Calculated properties

compound	symmetry	case	functional	calculated bandgap [eV]
scandium aluminate (ScAlO$_3$)	R3c	at 4 GPa	B3LYP	6.91
Al$_3$InP$_4$	Amm2	+2.25% uniaxial deformation along [100]	DFT (PBE)	1.56
Pb2SnS2Te	Immm	-1.5% biaxial strain in the (001) plane	DFT (PBE)	0.21
InGaSe$_2$	P6$_3$mc	-	vdW-DF-cx	0.34